reaction Ru(tmm)(CO)3* + O* → Ru(CO)3* + CH2C(CH2)CH2O* on Ru(10-15), tmm: trimethylenemethane
functional: harmonic transition-state theory on optB88-vdW//rev-vdW-DF2
remark: the same calculation in rev-vdW-DF2 missed its lab check on barriers; the saddle is only one stage's, and another may be higher; a much lower path may exist; DFT didn't follow the whole path
log10 of the forward rate constant in s⁻¹ (200 °C, per site at unit coverages): -17.9
log10 of the forward rate constant in s⁻¹ (300 °C, per site at unit coverages): -12.5
log10 of the forward rate constant in s⁻¹ (400 °C, per site at unit coverages): -8.8
log10 of the backward rate constant in s⁻¹ (300 °C, per site at unit coverages): -10.0